Simulation summary

Zr2TiGe2 (P4/mbm), (101) surface, 11.6 Å film
functional: r²SCAN
density of states N(E) averaged over approximately E_F ± 0.2 eV: 0.907 states/eV per atom

NbWMo2 (F-43m)
functional: LDA
density of states N(E) averaged over approximately E_F ± 0.2 eV: 0.443 states/eV per atom
mean Fermi velocity ⟨v_F⟩: 7.287 10⁵ m/s

Mg5TiIr6 (Immm), (001) surface, 6.5 Å film
functional: PBEsol
density of states N(E) averaged over approximately E_F ± 0.2 eV: 0.942 states/eV per atom

Ti6Bi2N, thin film exposing the (0001) face, about 14 Å thick (on the ordered crystal's own axes), with Sb for the outermost Bi
functional: r²SCAN
remark: doubtful: the cells may be in different spin or electronic states, so their differences needn't come from the stated change
density of states N(E) averaged over approximately E_F ± 0.2 eV: 0.872 states/eV per atom

Zr2Ir6B (111) surface (No. 225), 18.6 Å film
functional: HSEsol
density of states N(E) averaged over approximately E_F ± 0.2 eV: 0.292 states/eV per atom

Mg3Au2Zn (P4/mmm), (101) surface, 9.4 Å film
functional: MVS
density of states N(E) averaged over approximately E_F ± 0.2 eV: 0.354 states/eV per atom

RuZn2Si (10-10) surface (No. 194), 3.4 Å film
functional: r²SCAN
remark: doubtful
density of states N(E) averaged over approximately E_F ± 0.2 eV: 0.401 states/eV per atom

BaAu2ZnIn (I-4m2), (100) surface, 9.0 Å film
functional: vdW-DF3-opt2
density of states N(E) averaged over approximately E_F ± 0.2 eV: 0.506 states/eV per atom

ordered Si1.5Ge0.5C (100) surface (No. 31), 4.7 Å film
functional: r²SCAN
density of states N(E) averaged over approximately E_F ± 0.2 eV: 0.296 states/eV per atom

RhNi4Cu4 (No. 139)
functional: WC
density of states N(E) averaged over approximately E_F ± 0.2 eV: 1.306 states/eV per atom
spin polarisation in the vicinity of the Fermi level: -27.36 %
maximum local spin moment: 0.206 μB

ordered Ta0.2Nb0.8Mn (No. 123)
functional: PBEsol
density of states N(E) averaged over approximately E_F ± 0.2 eV: 0.320 states/eV per atom
modulus of rigidity (Hill average): 98.93 GPa
VRH-averaged elastic modulus E: 261.4 GPa
C11: 466.0 GPa
C12: 132.1 GPa
C13: 132.6 GPa

TaW5 (C2/m), (110) surface, 12.0 Å film
functional: r²SCAN
density of states N(E) averaged over approximately E_F ± 0.2 eV: 0.574 states/eV per atom

Ta5W6Mo (001) surface (No. 71), 13.5 Å film
functional: HSE06
density of states N(E) averaged over approximately E_F ± 0.2 eV: 0.579 states/eV per atom

MgCe (Pm-3m), (110) surface, 8.0 Å film
functional: PBEsol
remark: doubtful
density of states N(E) averaged over approximately E_F ± 0.2 eV: 4.835 states/eV per atom
spin polarisation in the vicinity of the Fermi level: 77.25 %

B1 cerium nitride (110) surface, 8.8 Å film
functional: r²SCAN
density of states N(E) averaged over approximately E_F ± 0.2 eV: 1.817 states/eV per atom

LaScP (100) surface (No. 139), 4.2 Å film
functional: r2SCAN+SOC
density of states N(E) averaged over approximately E_F ± 0.2 eV: 1.419 states/eV per atom